First-principles data

## gas-phase reaction TaMe5 → TaMe4 + Me
a collision-limit estimate on PBE0-D3(BJ) results
remark: not checked against measurements
log10 of an upper bound on the high-pressure rate constant in s⁻¹ at 200 °C: -6.3
log10 of an upper bound on the high-pressure rate constant in s⁻¹ at 300 °C: -1.9
log10 of an upper bound on the high-pressure rate constant in s⁻¹ at 400 °C: 1.2

## H_i in a-In-Sb-O (In:Sb = 5:1), electron chemical potential at the CBM, ½H₂ as the reservoir
DD-PBE0 results
remark: a learned potential made the glass; not checked against measurements; some of its traps are shallow in r2SCAN, and may ionise in a larger cell
site-to-site variation (standard deviation) of ΔHf for the defect with charge -1: 0.38 eV

## the reaction Ir(CH2CHCHCH2)Cp(g) + 4/3 O3(g) → Ir(s) + CpH(g) + 5/6 CH2CHCHCH2(g) + 2/3 CO2(g) + 4/3 O2(g)
RPBE//rev-vdW-DF2 results
remark: this method missed its lab check, putting depositions too far uphill
reaction energy (electronic): -5.27 eV
ΔG_rxn (200 °C, each gas at 1 bar): -6.49 eV
ΔG_rxn (300 °C, each gas at 1 bar): -6.74 eV
ΔG_rxn (400 °C, each gas at 1 bar): -6.99 eV

## hexagonal SiC (P6₃mc, #186), aluminum interstitial at the 90-degree C-core basal-plane Shockley partial, 4H polytype, Burgers vector 1/3⟨1-100⟩, line along ⟨11-20⟩, glide plane (0001), core structure: glide set, with the double-period reconstruction, one defect per 12.3 Å of line
HSE06 on r2SCAN geometries results
remark: not checked against measurements
thermodynamically stable defect charge state at the core, midgap Fermi level: 1 e
thermodynamically stable defect charge state in bulk, midgap Fermi level: 3 e
(+3/+1) transition level above the bulk valence band maximum for the defect at the dislocation core: 0.72 eV
(+1/-1) transition level above the bulk valence band maximum for the defect at the dislocation core: 1.75 eV
(+3/+1) transition level above the bulk valence band maximum for the defect in bulk material: 2.18 eV

## bare tetragonal SrTiO3(001), TiO2-ended, ordered monolayer of the amine C18H39N (R-NH2 → RNH2*, R = octadecyl), molecules packed at 4.95 per nm², 3 to a cell
optB88-vdW on rev-vdW-DF2 geometries results
remark: not checked against measurements
monolayer formation energy per molecule from the uncoated substrate and the vapor (negative values favorable): -3.18 eV

## amorphous indium gallium oxide with an atomic In:Ga ratio of 1:2, O atom (bonded to 1 In and 2 Ga; 2.79 Å from the defect) at interstitial H (charge -1; as H on metal; nearest metals Ga at 1.7 Å, In at 1.9 Å, Ga at 3.1 Å, Ga at 3.2 Å and In at 3.2 Å)
r²SCAN results
remark: such values missed their lab check; a learned potential made the glass; usually not the lowest form at this charge; includes a lasting rearrangement of the glass
nuclear quadrupole coupling constant C_Q of ¹⁷O: 5.66 MHz
quadrupole asymmetry parameter η: 0.15

## clean (110) surface of tungsten, surface W atom (bonded to 10 W, and to Ga of the adsorbate; level with the adsorbate-free surface's top heavy atom; one of 3 alike) beside the adsorbed product of the step GaMe3 → GaMe2* + Me*, adsorbed at an areal density of 0.88/nm²
r2SCAN+rVV10 results
remark: the product may have lower forms
min. W-W bond distance: 2.67 Å
maximum W–W bond length: 3.18 Å
surface–adsorbate W–Ga bond length: 3.01 Å

## O/H:Ge(100)-(2×1) (one H on every dimer atom, 18.8 O nm⁻²), reaction O(g) → O(surface), cell area 1.28 nm²
HSE06//r2SCAN+rVV10 results
remark: r2SCAN+rVV10 missed its lab check on metals; a rebuilt layer, which a real surface needn't reach
mean reaction energy between zero coverage and this coverage: -5.29 eV